Calculated properties

ordered SrHf0.75Ti0.25O3 (P-1) by r2SCAN -> electron occupation of the 5d subshell per hafnium atom 1.8, DOS-weighted average of E − E_VBM over occupied Hf 5d states -2.83 eV, electron occupation of the 3d subshell per titanium atom 2.0, DOS-weighted average of E − E_VBM over occupied Ti 3d states -2.85 eV, electron occupation of the 2p subshell per oxygen atom 5.1, DOS-weighted average of E − E_VBM over occupied O 2p states -1.78 eV
Hf4InSn (Cmmm) by r2SCAN -> electron occupation of the 5d subshell per hafnium atom 3.0, occupied Hf 5d band center relative to the Fermi level -1.83 eV, electron occupation of the 5s subshell per indium atom 1.1, occupied In 5s band center relative to the Fermi level -6.31 eV, electron occupation of the 5p subshell per indium atom 2.3, occupied In 5p band center relative to the Fermi level -3.38 eV
EuV(PO4)2 (C2/m) by r2SCAN+U -> saturation magnetic polarisation Js 0.63 T, spin polarization at the Fermi level 100 %
GdNi (Cmcm) by r2SCAN -> hyperbolic window width 0.00 eV, mean imaginary part of the interband dielectric function from 800 to 2500 nm 30
CaLaSi (Pnma) by r2SCAN -> stiffness coefficient c11 84.6 GPa, stiffness coefficient c12 32.7 GPa, stiffness coefficient c13 31.5 GPa, stiffness coefficient c22 81.8 GPa, stiffness coefficient c23 35.1 GPa, stiffness coefficient c33 73.2 GPa
Zr3Ti2Ir3 (P63/mcm) by r2SCAN -> magnitude of ms(Ti) with SOC 0.23 Bohr magnetons
Cr2Ni9Zn (P4/mmm) by r2SCAN -> plasma frequency 3.15 eV, Fermi velocity vF (rms) 1.98 ×10⁵ m/s, product of electrical resistivity ρ and carrier mean free path λ 12.5 ×10⁻¹⁶ Ω m², lowest Drude plasma frequency 2.78 eV, highest plasma frequency ωp in any direction 3.32 eV, resistivity–mean free path product along the best axis 11.0 ×10⁻¹⁶ Ω m²
benchrotrene (C9H6CrO3) (P21/m) by r2SCAN+rVV10 -> stiffness coefficient c44 2.0 GPa, stiffness coefficient c55 8.2 GPa, stiffness coefficient c66 8.0 GPa, stiffness coefficient c15 5.9 GPa, stiffness coefficient c25 -1.0 GPa, stiffness coefficient c35 2.7 GPa
VSe2 (R3m) by r2SCAN+rVV10 -> Vzz(V) -5.51 ×10²¹ V/m², quadrupole asymmetry parameter for vanadium 0.00, V NQCC (absolute value) 6.93 MHz, highest V NQR frequency 1.49 MHz
K2GeTe5 (I4/mcm) by r2SCAN+rVV10 -> computed smallest same-k valence-to-conduction gap with SOC 0.31 eV
Cu4AuAl (C2/m) by r2SCAN -> mean atoms-in-molecules (AIM) charge on Cu -0.16 e, mean atoms-in-molecules (AIM) charge on Au -1.02 e, mean atoms-in-molecules (AIM) charge on Al 1.66 e
CsK2TlI4 (P2/m) by r2SCAN+rVV10 -> electron density-of-states effective mass 0.71 mₑ, effective density of states in the conduction band at 300 K 1.5e+19 per cm³, energy difference between the first and second conduction bands 0.65 eV, mh 2.8 mₑ, hole DOS effective mass 4.8 mₑ, 300 K effective density of valence-band states NV 2.6e+20 per cm³